Formula  System  Method  Remark  Standard reduction potential E° versus the standard hydrogen electrode [V]
aqueous-phase redox equilibrium [Ti(OH)3(H2O)3]⁺ + e⁻ ⇌ [Ti(OH)3(H2O)3]⁰  -  PBE0-D3(BJ)/SMD//B3LYP-D4 with no outer waters and a literature proton hydration energy  the same calculation in ωB97M-V/SMD missed its lab check; the method's mean absolute error on like measurements is 0.38 V  -0.80
aqueous half-reaction [RuF(OH)4(H2O)]⁻ + H⁺ + e⁻ ⇌ [RuF(OH)3(H2O)2]⁻  -  PBE0-D3(BJ)/SMD//B3LYP-D4 with 12 explicit outer waters  the method's mean absolute error on like measurements is 0.19 V; a structure keeps a stray imaginary mode  0.53
the aqueous half-reaction [Cu(CH4N2S)(H2O)5]²⁺ + e⁻ ⇌ [Cu(CH4N2S)(H2O)3]⁺ + 2 H2O  ligand, in any protonation state: thiourea  LC-ωPBE-D3(BJ)/SMD//B3LYP-D4 with no outer waters and a literature proton hydration energy  the same calculation in ωB97M-V/SMD missed its lab check; the method's mean absolute error on like measurements is 0.44 V; a structure keeps a stray imaginary mode  1.07
the aqueous half-reaction [Cu(NH3)(H2O)4]²⁺ + e⁻ ⇌ [Cu(NH3)(H2O)2]⁺ + 2 H2O  -  PBE0-D3(BJ)/SMD//B3LYP-D4 with 12 explicit outer waters  the method's mean absolute error on like measurements is 0.19 V  0.26